Calculated properties

- clean TiN(100), reaction [C6H4N3]* + MoO2Cl2 → Cl* + [C6H4N3]MoO2Cl* at a full inhibitor layer of benzotriazole (bound by benzotriazole → C6H4N3* + ½ H2; 5.0 per nm²), less one molecule per cell,, 1.78 nm² surface unit cell: r2SCAN+rVV10 (remark: not checked against measurements; an unconfirmed saddle; its electronic state is in doubt) energy barrier with respect to the adsorbed state 1.35 eV
- monoclinic (P21/c) HfO2 with Ba on 3.12% of the cation sites and compensating vacancies on 1.56% of the O sites, stress-free, one quasi-random Hf31BaO63 cell: r2SCAN+rVV10 (remark: not checked against measurements) arithmetic mean of the Voigt and Reuss bulk moduli 178 GPa, GH 99 GPa
- wurtzite GaN (P63mc), Si on Ga's site next to interstitial H, charge 0, Cs symmetry, local vibrational mode: the 11th highest of 11, in a phonon gap: r²SCAN (remark: its lab check passed, but had no case like this) ²⁸Si→³⁰Si isotope shift of the harmonic frequency for the defect's Si atom -6.9 cm-1
- Mo substituting for Si at the coincidence interface of tetragonal MoSi2(110) with N-terminated wurtzite AlN(000-1), AlN strained -2.8% and -3.1% to fit a 4:9 surface-cell match at 0.1°, antisite density one per 0.71 nm²: r²SCAN (remark: not checked against measurements; an idealized interface, with no sites tried inside the AlN; the conductor would break within itself first; the fracture surfaces are metastable) free-surface segregation energy of an antisite atom from a substitutional site in bulk MoSi2 to the MoSi2 fracture surface (negative if bound) -4.52 eV
- single gas-phase pair of neutral He and Pt atoms, lowest-energy state found, classical scattering from the repulsive branch, as a function of c.m. collision energy: scalar-relativistic MP2 (remark: not checked against measurements) cross section for momentum transfer at an energy of 100 eV 1.65 Å², cross section for momentum transfer at an energy of 300 eV 0.904 Å², cross section for momentum transfer at an energy of 1000 eV 0.400 Å², cross section for momentum transfer at an energy of 3000 eV 0.161 Å²
- P21/c monoclinic phase of Hf0.5Zr0.5O2 with Ba dopants at 3.12% of cation sites and charge-neutralizing O vacancies at 1.56% of sites, epitaxially strained to the (111) plane of the polar phase at +2% biaxial strain, in its own lowest-energy orientation, single Zr16Hf15BaO63 SQS: DFT-LDA (remark: not checked against measurements) minimum pseudocubic lattice parameter 4.917 Å, intermediate pseudocubic lattice parameter 5.081 Å, largest pseudocubic lattice parameter 5.289 Å
- asymmetric 48.6° grain boundary (2 -5 0)/(-14 -1 8) (Σ87) in L12 Al3Sc: r²SCAN distance from the center of the largest interstitial hole to the nearest nucleus 2.35 Å
- HfO2 (Pca21), interstitial Ar: DD-RSH-CAM (remark: the carriers may be the host's own; a lower state may be missing; a charge may not be stable; the guest may have taken a host atom's site; this method missed its lab check) charge-state transition level (4+/2+) referenced to the VBM 1.29 eV, charge-state transition level (4+/2+) under the CBM 5.81 eV
- hcp Ru(0001) / N-terminated NaCl-structure TaN(111) / hcp Ru(0001) heterostructure, the TaN being 7 atomic planes thick, stacking sequence from the bottom, 4:3:4 surface-cell match, coherency strain at most 0.3%, relative azimuthal rotation of close-packed rows between neighbours 30° then 30°: r²SCAN (remark: an idealized interface) interlayer spacing between the lower Ru and the TaN 1.96 Å, closest Ru-N approach between the lower Ru and the TaN 2.10 Å, closest Ru-Ta approach between the lower Ru and the TaN 2.88 Å
- single In adatom on a free-standing pristine 1T-PtSe2 monolayer: HSE06+rVV10 on r2SCAN+rVV10 geometries (remark: not checked against measurements; a trap on the path costs more to leave) activation energy for penetration of the sheet from the site where it lands 1.83 eV
- amorphous InGaZnO4 with a low mass density of 5.53 g cm⁻³, In atom (bonded to 5 O; to 4 O without the defect; 3.88 Å from the defect) at interstitial H (charge +1; as a hydroxyl; nearest metals Zn at 2.4 Å, In at 2.6 Å, In at 2.7 Å, Ga at 2.9 Å and In at 3.4 Å): LAK on r2SCAN geometries (remark: such values missed their lab check, which had only other elements; a learned potential made the glass; includes a lasting rearrangement of the glass) nuclear quadrupole interaction constant C_Q(¹¹⁵In) -208 MHz
- W (Im-3m), jump of one solute Ga atom into a neighboring W vacancy, 2.74 Å jump with fractional vector 0.5, 0.5, 0.5: PBEsol + a wind-force scattering model (remark: the same calculation in r2SCAN missed its lab check; the calculated sign isn't robust; its sign is often wrong in transition metals) wind effective valence times resistivity, K, with the current parallel to the atomic jump (negative sign for a wind force along the electron flow) 27 μΩ·cm
- bare Ru(0001), tricarbonyl(1,3-cyclohexadiene)ruthenium adsorbed on a full inhibitor layer of pyridine (bound by pyridine → pyridine*; 2.5 per nm²), 1.57 nm² cell: r2SCAN+rVV10 (remark: not checked against measurements; it binds more strongly between the inhibitors) adsorption energy of the intact molecule, negative when bound -0.72 eV
- splitting of chemisorbed CNH into adsorbed CN and a hydrogen adatom on Si-terminated WSi2(112) with the tetragonal structure: r2SCAN+rVV10//rev-vdW-DF2 (remark: not checked against measurements; the surface itself rearranges) energy of reaction with all species adsorbed separately -0.23 eV
- the reaction cyclo[CCHCHCHCHCH]* + O* → cyclo[CCCHCHCHCH]* + OH* on Ir(211): optB88-vdW//rev-vdW-DF2 (remark: not checked against measurements) energy of reaction with all species adsorbed separately 0.26 eV
- P-3m1 Pt2Al3(01-12) with one adsorbed H atom per cell, 151 Å² surface supercell: r2SCAN + Boltzmann transport (remark: this method missed its lab check on pure metals) diffuse scattering fraction 1 - p (0 for specular scattering) 0.567, ⟨Δρ·d⟩ per surface, average over current directions, thick film 16.38 μΩ cm nm, resistivity increase due to surface scattering times film thickness, per surface, for thick films carrying current along [2-1-10] 4.74 μΩ cm nm, resistivity increase due to surface scattering times film thickness, per surface, for thick films carrying current along [01-1-1] 28.19 μΩ cm nm, σd (diffuse scattering, per defect) 7.4 Å², defect contribution to resistivity times film thickness, relative to the clean surface and normalized to 1 defect/nm² 2.13 μΩ cm nm